Simulation summary

- AlH(N(CH$_3$)$_2$) adsorbed on Al/Rh-terminated RhAl(110): rev-vdW-DF2 nearest-neighbour Al_ads–Rh_surf distance 2.40 Å, shortest bond from adsorbate Al to surface Al 2.91 Å, nearest-neighbour H_ads–Rh_surf distance 1.65 Å, r(Al–N) within the adsorbate 1.78 Å, longest intra-adsorbate C-N bond length 1.46 Å, r(Al–H) within the adsorbate 2.01 Å